Calculated properties

## Al$_{5}$Ga$_{5}$Zn$_{2}$ (space group No. 12)
DFT (r2SCAN) results
ε′(633 nm): -42
imaginary relative permittivity (2nk) at 633 nm: 31

## TaGa3 (space group Imm2)
DFT (r2SCAN) results
ε′(633 nm): 6.2
imaginary relative permittivity (2nk) at 633 nm: 24